Simulation summary

Nb₂Ta (Fd-3m, No. 227) / r2SCAN-L / formation energy from the elements: 0.11 eV/atom